Calculated properties

compound; space group; case; method; remark; result
gas-phase reaction BiH2(OtBu) → BiH + tBuOH; -; -; PBE0-D3(BJ); -; "magnitude of the transition state's imaginary frequency 1476 cm-1; Bi-H distance in the transition state (breaking bond) 1.872 Å; Bi-O distance in the transition state (breaking bond) 2.259 Å; O-H distance in the transition state (forming bond) 1.409 Å"
a single Ti adatom on two layers of pseudomorphic Ti on Ta(110); -; -; transition-state theory on r2SCAN+rVV10 with PBEsol's prefactor; "not checked against measurements; the added element's arrangement is assumed"; "rate per path of hopping in the easiest direction (25 °C) 1.2e+08 s⁻¹; rate per path of hopping in the easiest direction (100 °C) 7.8e+08 s⁻¹; rate per path of hopping in the easiest direction (250 °C) 6.3e+09 s⁻¹; rate per path of hopping in the easiest direction (400 °C) 2e+10 s⁻¹"
Si; P63/mmc; intrinsic I_1 fault on the (0001) plane; LDA on r2SCAN geometries; not checked against measurements; fault energy -36.7 mJ/m²
Si-transfer step from adsorbed SiSiSi to the Ru(0001) surface, SiSiSi* → Si2* + Si*; -; -; optB88-vdW//rev-vdW-DF2; "not checked against measurements; an adsorbate's atoms are at most weakly bonded to each other"; reaction energy (each species adsorbed separately) -0.08 eV
isolated neutral Li–Sb diatomic system; -; pair energy minus the sum of the isolated-atom energies, lowest state found; scalar-relativistic PBE0; not checked against measurements; "interaction energy (0.8 Å apart) 83.40 eV; interaction energy (0.9 Å apart) 53.04 eV; interaction energy (1 Å apart) 34.67 eV; interaction energy (1.1 Å apart) 23.32 eV; interaction energy (1.2 Å apart) 16.10 eV; interaction energy (1.3 Å apart) 11.34 eV"
O at a subsurface interstitial site of the Al/Rh-terminated RhAl(110) surface; -; most favorable subsurface site in the 2.15–4.3 Å depth range for the most weakly adsorbed atom at a coverage of 5.3 O atoms per nm² (4 per supercell), the rest left on the surface; RPBE on rescaled rev-vdW-DF2 geometries; the same calculation in rev-vdW-DF2 missed its lab check on pure metals; energy relative to O on the surface 3.52 eV
SiCl2I_ads → SiClI_ads + Cl_ads step on the Ru/Si-terminated surface of CsCl-type RuSi(110); -; -; RPBE//rev-vdW-DF2; the saddle has no imaginary mode on a rigid slab; activation barrier from the adsorbed reactant 0.95 eV
F⁺ fragment ion production via e⁻ + InF(OH) → In(OH) + F⁺ + 2e⁻ in the gas phase; -; -; CCSD(T)//ωB97X-D3(BJ); not checked against measurements; thermochemical threshold energy at 0 K 20.12 eV
HfO2; P21/c; baddeleyite phase, a < b < c, β = 100°, equibiaxial tensile strain in the (010) plane, relaxed along the plane normal; PBEsol; "not checked against measurements; in r2SCAN an instability sets in before the peak"; "ideal biaxial strength (first peak of the true stress) 15.9 GPa; engineering biaxial strain at the peak stress 6.6 %"
wurtzite AlN with 16.7% Zn and 16.7% Ti on the cation sublattice; -; fully relaxed, single Al32Zn8Ti8N48 SQS; LDA; the same calculation in r2SCAN+rVV10 missed its lab check; electromechanical coupling kt² 9.1 %
amorphous Al2O3 with 7.2 OH per 100 Å² of surface; -; "reaction O-H* + AlMe3 → O-AlMe2* + CH4 (AlMe3 = trimethylaluminium) at a full inhibitor layer of bis(dimethylamino)dimethylsilane (bound by SiMe2(NMe2)2 + H* → SiC4H12N* + C2H7N; 1.8 per nm²), 10 Pa gas pressure, 1.11 nm² cell"; transition-state theory on HSE06-D3(BJ)//r2SCAN+rVV10; "not checked against measurements; one patch of a glass that a learned potential made; the slab has a lower form; with estimated vibrations"; "Arrhenius activation energy of the reaction from the adsorbed state (250 °C) 1.13 eV; log10 of the rate constant of the reaction from the adsorbed state in s⁻¹ (250 °C) 2.3; log10 of the reverse rate constant in s⁻¹ (250 °C) -7.3; Arrhenius activation energy of desorption of the gaseous product (250 °C) 0.09 eV; log10 of the rate constant of desorption of the gaseous product in s⁻¹ (250 °C) 12.3; log10 of the reaction probability per collision (250 °C) -1.6"
gas-phase ion-pair formation e⁻ + MoCp2H → MoCp2⁺ + H⁻ + e⁻; -; -; r2SCAN-D4//ωB97X-D3(BJ); not checked against measurements; thermochemical threshold energy at 0 K 7.83 eV
ScAl3; Pm-3m; decohesion between adjacent (111) planes, L12 structure, cut between atomic planes 2.36 Å apart, with Al and Sc outermost on both sides; r2SCAN; not checked against measurements; "relaxed work of separation (both faces together, in the 1×1 cell) 2.71 J/m²; rigid work of separation (both faces together, unrelaxed) 2.84 J/m²; peak traction (in rigid separation) 19.0 GPa; opening at the peak traction 0.6 Å; rigid work of separation per broken bond 0.43 eV"
Ga2O3 (amorphous); -; "Ga atom (bonded to 5 O; 3.96 Å from the defect) at interstitial H (charge +1; as a hydroxyl; nearest metals Ga at 2.3 Å, Ga at 2.4 Å, Ga at 2.4 Å, Ga at 2.8 Å and Ga at 3.0 Å)"; HSE06 on r2SCAN geometries; "such values missed their lab check; a learned potential made the glass; the sign means little, as η is near 1"; quadrupole coupling C_Q of ⁷¹Ga 9.8 MHz
amorphous ternary oxide containing indium and gallium in a mole ratio of 3 to 1; -; "O atom (bonded to 2 In and 1 Ga; 2.74 Å from the defect) at an O vacancy (charge 0; the missing O was bonded to 3 In and 1 Ga; nearest metals In at 1.9 Å, In at 2.2 Å, In at 2.5 Å, Ga at 3.1 Å and Ga at 3.5 Å)"; LAK on r2SCAN geometries; "such values missed their lab check; a learned potential made the glass; it may ionize in a larger cell; includes a lasting rearrangement of the glass"; quadrupole coupling C_Q of ¹⁷O 5.15 MHz
clean Co(0001); -; "reaction HfCl4 → HfCl3* + Cl* at a full inhibitor layer of bis(dimethylamino)dimethylsilane (bound by SiMe2(NMe2)2 → SiC6H17N2* + ½ H2; 0.7 per nm²), lateral cell area: 1.47 nm²"; optB88-vdW//r2SCAN+rVV10; not checked against measurements; "transition-state energy (relative to the separated reactants) -1.88 eV; activation barrier (from the adsorbed state) 0.22 eV; shift of the transition-state energy by the inhibitor (inhibited less uninhibited surface, each at its best site) -0.13 eV; reaction energy (from the separated reactants to the adsorbed products) -2.17 eV"
+2 charge state of a peroxide created by self-trapping of holes in a-Ga-Zn-O (Ga-to-Zn ratio of 5 to 1); -; on atoms within a few Å of an O site at the top of the valence band, originally bonded to Zn at 1.89 Å, Ga at 1.90 Å, Zn at 1.95 Å; HSE06 (relaxed in HSE06); "a learned potential made the glass; not checked against measurements, and a related check on crystals missed; one site in one model"; effective correlation energy U -0.61 eV
gas-phase dissociative electron attachment e⁻ + SiCl2(NHtBu) → SiCl(NHtBu)⁻ + Cl; -; -; B2GP-PLYP-D3(BJ)//ωB97X-D3(BJ); not checked against measurements; thermochemical threshold energy at 0 K 2.53 eV
Me2NNH2 adsorbed on α-cristobalite SiO2(101) with 4.9 single silanols per nm²; -; molecular adsorbate, areal density 0.61 nm⁻²; r2SCAN+rVV10; -; "net Bader charge on the adsorbate 0.13 e; vacuum level shift on adsorption -0.82 eV"
the reaction Mo((CH3)3CN)2(N(CH3)2)(NH)* + H* → Mo((CH3)3CN)2(NH)* + HN(CH3)2* on Mo/N-terminated β-Mo2N(001); -; -; RPBE//rev-vdW-DF2; "this method puts whole depositions too far uphill; the program warned about an electronic state"; reaction energy (each species adsorbed separately) -0.21 eV
the reaction SiF2N(CH3)2* → N(CH3)2* + SiF2* on Si-terminated NiSi2(111); -; -; optB88-vdW//rev-vdW-DF2; not checked against measurements; reaction energy (each species adsorbed separately) 0.34 eV
free-standing (001) slab of polar orthorhombic (Pca21) Hf0.5Zr0.5O2 with 6 cation layers; -; polar axis c, Hf and Zr in alternate planes, 1×2 cell, with 2 × (OH⁻ added on the positive face and H⁺ added on the negative face), doped with 1 Ge for Hf per 53 Å² cell, dopants in the outermost cation layer at the polarization's positive face; LDA on r2SCAN+rVV10 geometries; "not checked against measurements; sensitive to the arrangement of H"; change on doping in the vacuum-level step (polarization's positive face minus polarization's negative face) -0.04 eV
Si-doped polar orthorhombic Hf0.5Zr0.5O2 (Pca2₁) with Si on 3.12% of cation sites; -; fully relaxed, single Zr16Hf15SiO64 SQS; r2SCAN; not checked against measurements; "lattice constant a 5.259 Å; lattice constant b 5.034 Å; lattice constant c 5.077 Å"
the gas-phase dissociative electron attachment e⁻ + HfCl2Br → HfClBr + Cl⁻; -; -; CCSD(T)//ωB97X-D3(BJ); not checked against measurements; thermochemical threshold energy at 0 K 1.58 eV
6-monolayer-thick WS2 film with AbA/BcB/CaC/AbA/BcB/CaC stacking order; -; site order: bottom to top, uppercase = anion; LDA; not checked against measurements; "mean electrostatic potential at layer 2's atoms minus layer 1's (from the bottom) -67.1 mV; mean electrostatic potential at layer 3's atoms minus layer 2's (from the bottom) -79.0 mV; mean electrostatic potential at layer 4's atoms minus layer 3's (from the bottom) -78.6 mV; mean electrostatic potential at layer 5's atoms minus layer 4's (from the bottom) -78.7 mV; mean electrostatic potential at layer 6's atoms minus layer 5's (from the bottom) -91.4 mV"
F⁺ fragment ion production via e⁻ + SnFCl → SnCl + F⁺ + 2e⁻ in the gas phase; -; -; PBE0-D3(BJ)//ωB97X-D3(BJ); not checked against measurements; thermochemical threshold energy at 0 K 22.39 eV
gaseous SiMe2(NHMe); -; name: dimethyl(methylamido)silicon; ωB97M-V without VV10//ωB97X-D3(BJ); -; dipole moment 0.94 D
H2O/2OH defect from one additional water molecule in amorphous In-Ga-Zn-O (cation composition 5:1:6); -; mean over sites beside voids, Fermi level at the conduction band minimum, against water vapour; HISS; "a learned potential made the glass; not checked against measurements, and a related check on crystals missed; without dispersion"; "formation energy (charge 0, as two hydroxyls) -1.09 eV; formation energy (charge 0, as a whole molecule) -0.46 eV"
amorphous multicomponent oxide with In, Ga and Zn cations in a mole ratio of 1:1:2; -; O atom (bonded to 4 Zn at 1.97 to 2.03 Å), defect-free quenched configuration #3; LAK on r2SCAN geometries; "such values missed their lab check; a learned potential made the glass; the sign means little, as η is near 1"; quadrupole coupling C_Q of ¹⁷O 2.27 MHz
isolated neutral Ni–I diatomic system; -; lowest-energy state found, classical scattering from the repulsive branch, as a function of c.m. collision energy; scalar-relativistic PBE0; not checked against measurements; "momentum-transfer cross section (at 100 eV) 4.31 Å²; momentum-transfer cross section (at 300 eV) 2.78 Å²; momentum-transfer cross section (at 1000 eV) 1.55 Å²; momentum-transfer cross section (at 3000 eV) 0.817 Å²"
TaC; Fm-3m; Au migration by the vacancy mechanism, on C's site, paired with a vacancy of C; r2SCAN; -; "Bader charge of Au (in the lowest state) -1.13 e; magnetic moment of Au (in the lowest state) 0.0 μB; relaxation volume (in the lowest state) 15.2 Å³; shortest Au-Ta distance (in the lowest state) 2.50 Å; shortest Au-C distance (in the lowest state) 3.16 Å"
Hf0.5Zr0.5O2 (polar orthorhombic Pca2₁) doped with Gd on 6.25% of the cation sublattice and charge-balanced by vacancies on 1.56% of O sites; -; (001) epitaxial film, biaxial strain of -1%, alloy modelled by one Hf15Zr15Gd2O63 SQS, spatially uniform switching by oxygen transit through the metal planes, via Pbcm; r2SCAN; not checked against measurements; "switching barrier 151.4 meV per formula unit; energy of the reversed state relative to the start, with the dopants left in place 3.6 meV per formula unit; spontaneous polarization (half the charge switched along c) 66.8 μC/cm²"